Calculated properties

Ir4Mg2CdSi (Fmm2) was studied in r2SCAN+SOC (remark: doubtful: it includes the strain energy of another functional's geometry), where its energy of mixing from Ir4Cd3Si and Ir4Mg3Si in the I4/mmm structure equals -25.94 meV/atom.